{"formula": "ScTaGaAl (110)", "sg": "Pmm2", "case": "9.4 Å slab", "xc": "MACE-MPA-0 (machine-learned potential)", "surface energy per unit area [J/m^2]": 1.41}
{"formula": "Ti2CN", "sg": "P4/mmm", "xc": "r²SCAN", "density of states within about 0.4 eV of the Fermi energy [states/eV per atom]": 0.286}
{"formula": "ordered Na0.5Li0.5MgVO4", "sg": "Amm2", "xc": "GGA-PBE", "mean interatomic distance between sodium and its 4 nearest neighbouring atoms [Å]": 2.255}
{"formula": "monoclinic LiYO2", "xc": "GGA-PBE", "computed maximum bandgap in the neighbourhood of the Fermi energy [eV]": 4.199, "computed energy of the lowest unoccupied state relative to the highest occupied state [eV]": 4.199}
{"formula": "B27 titanium monosilicide (001)", "case": "7.4 Å slab", "xc": "rev-vdW-DF2", "WF [eV]": 4.23}
{"formula": "Ti3CN2", "sg": "I4/mmm", "case": "v_{N}⁰ defect, 30 atoms per supercell", "xc": "GGA-PBEsol", "density of states within about 0.4 eV of the Fermi energy [states/eV per atom]": 0.327}
{"formula": "ordered Mg0.5Hg0.5Se0.5Te0.5", "sg": "R3m", "case": "Sb_{Te} defect (next to 3 Hg and 1 Mg), 1/8 substitution", "xc": "r²SCAN", "lattice constant a [Å]": 4.433, "c-axis length [Å]": 43.91, "average distance from the dopant site to its 4 nearest neighbors [Å]": 2.735, "atomic volume change ΔΩ/Ω_0 [%]": -0.560}
{"formula": "InSn2", "sg": "P2_1", "xc": "GGA-PBEsol", "density of states within about 0.4 eV of the Fermi energy [states/eV per atom]": 0.541}
{"formula": "Zr3Ga2 (100)", "sg": "P4/mbm", "case": "7.3 Å slab", "xc": "GGA-PBEsol", "density of states within about 0.2 eV of the Fermi energy [states/eV per atom]": 1.424}
{"formula": "HfVSi4", "sg": "Amm2", "case": "(010) surface, 3.6 Å film", "xc": "GGA-PBE", "surface energy per unit area [J/m^2]": 1.90}
{"formula": "VS2 (vanadium disulfide)", "sg": "P-3m1", "xc": "DFT-LDA", "cell volume per atom [Å³ per atom]": 15.4}
{"formula": "ordered Ba0.75Ca0.25ZrO3", "sg": "P-42m", "xc": "DFT-LDA", "electron effective mass [m₀]": 0.71}
{"formula": "TaSnS3Se", "sg": "Pm", "xc": "PBE+D3(BJ)", "avg. interlayer spacing [Å]": 5.764}
{"formula": "ordered ZnS0.2Se0.6Te0.2 (010)", "sg": "Imm2", "case": "4.0 Å slab", "xc": "GGA-PBEsol", "computed band gap [eV]": 1.95}
{"formula": "NiCoAl (110)", "sg": "F-43m", "case": "3.9 Å slab", "xc": "DFT-LDA", "magnetic moment per atom [μB per atom]": 0.59}
{"formula": "ordered MoS1.5Se0.25Te0.25", "sg": "Pm", "case": "Br_{S} defect (site 5 of 6), 1/12 substitution", "xc": "DFT-LDA", "remark": "doubtful", "net spin magnetization integrated over the cell [Bohr magnetons]": 0.000, "largest single-site spin moment (m_max) [Bohr magnetons]": 0.000}
{"formula": "luzonite-type Al0.25Ga0.75As", "experimental value": "Al0.25Ga0.75As (alloy, F-43m): band gap 1.81 eV (film, 300 K, direct, reflectivity)", "xc": "GW (G0W0@PBE)", "computed band gap [eV]": 1.60}
{"formula": "tetragonal diiron arsenide", "sg": "P4/nmm", "case": "Ge_{As} defect, 12.5% Ge doping", "xc": "GGA-PBE", "density of states within about 0.4 eV of the Fermi energy [states/eV per atom]": 0.966, "spin polarisation of the electronic states near the Fermi level [%]": -52.79, "net spin magnetization integrated over the cell [Bohr magnetons]": 27.58, "largest single-site spin moment (m_max) [Bohr magnetons]": 2.581}
{"formula": "Ag3Cu3Sn2", "sg": "Pmm2", "case": "Cd_{Ag} defect (site 1 of 2), with 16.7% cadmium and -0.75% equibiaxial strain parallel to (100) in the ordered crystal's frame", "xc": "DFT-LDA", "lattice constant a [Å]": 4.538, "lattice parameter b [Å]": 5.672, "c-axis length [Å]": 4.853, "average distance from the dopant site to its 12 nearest neighbors [Å]": 2.866, "atomic volume change ΔΩ/Ω_0 [%]": 0.875}
{"formula": "LiBiHfTiO6", "sg": "R3", "xc": "GGA-PBEsol", "density [g cm⁻³]": 7.401, "mean NN distance [Å]": 2.001, "lattice constant a [Å]": 5.471, "c-axis length [Å]": 13.98, "mean interatomic distance between titanium and its 3 nearest neighbouring atoms [Å]": 1.888, "mean interatomic distance between hafnium and its 3 nearest neighbouring atoms [Å]": 1.999}
{"formula": "Nb2CN", "sg": "P3m1", "xc": "PET-OMat-S (machine-learned potential)", "cell volume per atom [Å³ per atom]": 14.0}
{"formula": "ordered Ge0.5Sn0.5O2 (001)", "sg": "P2_1/c", "case": "10.3 Å slab", "xc": "r²SCAN", "electron affinity [eV]": 5.86}
{"formula": "FeCoB2", "case": "slab model of the (010) surface, film thickness ~8 Å, plane indexed on the ordered lattice, Mn replacing the outermost Fe atoms", "xc": "GGA-PBEsol", "magnetic moment per atom [μB per atom]": 0.47}
{"formula": "ordered In0.6Ga0.4P0.6Sb0.1As0.3", "sg": "Pm", "xc": "GGA-PBEsol", "remark": "doubtful: it includes the strain energy of another functional's geometry", "ΔE_mix vs. Cm In3Ga2P3As2 and Cm In3Ga2P3Sb2 [meV/atom]": -2.292}